First-principles data

PdNiSi2 in Pmc21, (010) surface, 5.8 Å film by PBEsol → mean nearest-neighbour (NN) spacing 2.326 Å, geometric slab thickness excluding atomic radii 4.711 Å, closest atom–atom distance 2.292 Å
1T-CrTe2 in P-3m1, trigonal, 2D slab, 4 layers by rev-vdW-DF2 → mean nearest-neighbour (NN) spacing 2.684 Å, geometric thickness (center to center of the outermost atoms) 21.54 Å, mean interlayer distance 6.121 Å
fluorite-type Al2Cu in Fm-3m, (110) surface, 10.1 Å film by PBEsol → mean nearest-neighbour (NN) spacing 2.474 Å, geometric slab thickness excluding atomic radii 8.100 Å, closest atom–atom distance 2.466 Å
InGaAs2 in P3m1, (11-20) surface, 4.2 Å film by PBE → mean nearest-neighbour (NN) spacing 2.481 Å, geometric slab thickness excluding atomic radii 2.804 Å, closest atom–atom distance 2.432 Å
hexagonal PtAu(11-20) surface in P-6m2, hexagonal, 12.5 Å film by PBEsol → mean nearest-neighbour (NN) spacing 2.691 Å, geometric slab thickness excluding atomic radii 11.39 Å, closest atom–atom distance 2.617 Å
Ca2N, (11-20)-oriented slab, about 9 Å thick, with Ba for the outermost Ca by PBEsol → mean nearest-neighbour (NN) spacing 2.351 Å, geometric thickness (center to center of the outermost atoms) 7.764 Å
Nb2C in P-3m1, (11-20) surface, 4.7 Å film by PBE → mean nearest-neighbour (NN) spacing 2.100 Å, geometric slab thickness excluding atomic radii 2.976 Å, closest atom–atom distance 2.068 Å
FeRh2Ni in P-6m2, (11-20) surface, 7.8 Å film by PBEsol (remark: doubtful) → mean nearest-neighbour (NN) spacing 2.403 Å, geometric slab thickness excluding atomic radii 6.504 Å, closest atom–atom distance 2.278 Å
rhombohedral ZnSnPAs(11-20) surface in R3m, rhombohedral, 4.1 Å film by PBE → mean nearest-neighbour (NN) spacing 2.439 Å, geometric slab thickness excluding atomic radii 2.850 Å, closest atom–atom distance 2.425 Å
rhombohedral Si2CGe(11-20) surface in R3m, rhombohedral, 3.5 Å film by PBEsol → mean nearest-neighbour (NN) spacing 1.937 Å, geometric slab thickness excluding atomic radii 2.730 Å, closest atom–atom distance 1.813 Å
trigonal TaWN2(11-20) surface in P3m1, trigonal, 7.6 Å film by PBEsol → mean nearest-neighbour (NN) spacing 1.979 Å, geometric slab thickness excluding atomic radii 6.632 Å, closest atom–atom distance 1.911 Å
Sr2ZrTiO6 in I4/m, (100) surface, 8.5 Å film by PBE → mean nearest-neighbour (NN) spacing 2.060 Å, geometric slab thickness excluding atomic radii 7.729 Å, closest atom–atom distance 1.774 Å
Cr3Fe4 in C2/m, (100) surface, 4.1 Å film by PBEsol (remark: doubtful) → mean nearest-neighbour (NN) spacing 2.293 Å, geometric slab thickness excluding atomic radii 3.709 Å, closest atom–atom distance 2.202 Å
hexagonal NbSe2 in P6_3/mmc, hexagonal, 2D slab, 3 layers by PBE+D3(BJ) → mean nearest-neighbour (NN) spacing 2.596 Å, geometric thickness (center to center of the outermost atoms) 16.05 Å, mean interlayer distance 6.336 Å
monoclinic InSb3Se2Te4(010) surface in Cm, monoclinic, 8.4 Å film by PBE → mean nearest-neighbour (NN) spacing 2.724 Å, geometric slab thickness excluding atomic radii 11.01 Å, closest atom–atom distance 2.557 Å
monoclinic AlGa5As6(010) surface in Cm, monoclinic, 6.1 Å film by PBE → mean nearest-neighbour (NN) spacing 2.484 Å, geometric slab thickness excluding atomic radii 4.553 Å, closest atom–atom distance 2.470 Å
cubic Li2PtSb(110) surface in F-43m, cubic, 13.5 Å film by PBE → mean nearest-neighbour (NN) spacing 2.658 Å, geometric slab thickness excluding atomic radii 11.87 Å, closest atom–atom distance 2.556 Å
orthorhombic ZnGeN2 in Pna21, (100) surface, 5.5 Å film by PBE → mean nearest-neighbour (NN) spacing 1.828 Å, geometric slab thickness excluding atomic radii 3.945 Å, closest atom–atom distance 1.792 Å
cubic K2S(111) surface in Fm-3m, cubic, 12.7 Å film by r²SCAN → mean nearest-neighbour (NN) spacing 3.203 Å, geometric slab thickness excluding atomic radii 10.67 Å, closest atom–atom distance 3.198 Å
tetragonal MoGeSi(100) surface in I4mm, tetragonal, 11.5 Å film by PBE → mean nearest-neighbour (NN) spacing 2.607 Å, geometric slab thickness excluding atomic radii 9.993 Å, closest atom–atom distance 2.525 Å
tetragonal ordered Hf0.5Ti0.5Se2(110) surface in I4_1/amd, tetragonal, 6.2 Å film by PBEsol → mean nearest-neighbour (NN) spacing 2.459 Å, geometric slab thickness excluding atomic radii 5.830 Å, closest atom–atom distance 2.414 Å
rhombohedral GaAlPSb(11-20) surface in R3m, rhombohedral, 8.2 Å film by PBEsol → mean nearest-neighbour (NN) spacing 2.437 Å, geometric slab thickness excluding atomic radii 7.110 Å, closest atom–atom distance 2.322 Å
monoclinic Pb3CdTe4(100) surface in C2/m, monoclinic, 14.6 Å film by PBEsol → mean nearest-neighbour (NN) spacing 2.980 Å, geometric slab thickness excluding atomic radii 13.94 Å, closest atom–atom distance 2.903 Å
galena (PbS) in Fm-3m, (001) surface, 15.0 Å film by PBE → mean nearest-neighbour (NN) spacing 2.859 Å, geometric slab thickness excluding atomic radii 11.81 Å, closest atom–atom distance 2.814 Å
PdTe2 in Pa-3, (001) surface, 10.0 Å film by PBE → mean nearest-neighbour (NN) spacing 2.726 Å, geometric slab thickness excluding atomic radii 8.526 Å, closest atom–atom distance 2.710 Å
monoclinic LiMg2Sn(010) surface in Cm, monoclinic, 10.0 Å film by LDA → mean nearest-neighbour (NN) spacing 2.898 Å, geometric slab thickness excluding atomic radii 8.447 Å, closest atom–atom distance 2.856 Å
tetragonal Fe2CoNi2(110) surface in I4mm, tetragonal, 5.2 Å film by PBEsol → mean nearest-neighbour (NN) spacing 2.425 Å, geometric slab thickness excluding atomic radii 3.478 Å, closest atom–atom distance 2.391 Å
monoclinic ordered Zr0.5Ti0.5S3 in Pm, monoclinic, 2D slab, 2 layers by PBE+D3(BJ) → mean nearest-neighbour (NN) spacing 2.300 Å, geometric thickness (center to center of the outermost atoms) 14.55 Å, mean interlayer distance 8.749 Å
orthorhombic HfZr2N3(010) surface in Pmmn, orthorhombic, 6.9 Å film by PBE → mean nearest-neighbour (NN) spacing 2.215 Å, geometric slab thickness excluding atomic radii 4.773 Å, closest atom–atom distance 2.137 Å
orthorhombic TiNiGeSi(100) surface in Pmn2_1, orthorhombic, 5.7 Å film by PBEsol → mean nearest-neighbour (NN) spacing 2.448 Å, geometric slab thickness excluding atomic radii 4.295 Å, closest atom–atom distance 2.339 Å
trigonal CuGaSSe(11-20) surface in P3m1, trigonal, 3.9 Å film by PBE → mean nearest-neighbour (NN) spacing 2.301 Å, geometric slab thickness excluding atomic radii 2.802 Å, closest atom–atom distance 2.284 Å
WMo3O12 in Amm2, sheet, 2 layers by r2SCAN+rVV10 → mean nearest-neighbour (NN) spacing 1.796 Å, geometric thickness (center to center of the outermost atoms) 13.40 Å, mean interlayer distance 7.061 Å